DFT results

clean monoclinic HfO₂(001) surface, etch step *HfCl + HCl(g) → *HfCl-Cl + H (on 1 O), where Cl is shared with Hf (HCl splitting its H-Cl bond; once the site has reacted with 1 HCl), 1.06 nm² cell
functional: r2SCAN+rVV10
remark: the surface is metastable, as it has a lower form
interatomic Hf-Cl distance in the activated complex (bond made by the reaction): 3.12 Å
Cl-H separation at the saddle point (bond broken in the reaction): 1.42 Å
lower bound on the barrier's imaginary frequency along the reaction coordinate at the transition state: 226 cm^-1